Simulation summary

We ran r2SCAN on Ag3Au3In2 (Pmmm, orthorhombic) and found that its absorption cross section per particle volume (C_abs/V) for a small sphere immersed in water, 400 to 700 nm is 20 μm²/μm³ and its absorption cross section per particle volume (C_abs/V) for a small sphere immersed in water, 700 to 1350 nm is 2.3 μm²/μm³.